Calculated properties

r²SCAN run on InAu3Ca4 in Pmmm finished: 5d-projected electron count per Au site in the occupied bands = 9.8, normalized first moment of the occupied Au 5d projected density of states about E_F = -4.57 eV, 5s-projected electron count per In site in the occupied bands = 1.6, normalized first moment of the occupied In 5s projected density of states about E_F = -5.20 eV, 5p-projected electron count per In site in the occupied bands = 3.1, normalized first moment of the occupied In 5p projected density of states about E_F = -1.37 eV
r2SCAN+U run on WZn2CuO6 in P1 finished: 3d-projected electron count per Cu site in the occupied bands = 9.2, occupied Cu 3d band centre relative to the VBM = -3.38 eV, 3d-projected electron count per Zn site in the occupied bands = 9.9, occupied Zn 3d band centre relative to the VBM = -4.66 eV, 5d-projected electron count per W site in the occupied bands = 3.0, occupied W 5d band centre relative to the VBM = -4.73 eV